DFT results

Q: What does GGA-PBEsol give for In$_6$ZrSc (P4/mmm, no. 123) (remark: without LO-TO splitting)?
A: The ω$_{max}$(Γ) is 189 cm^-1.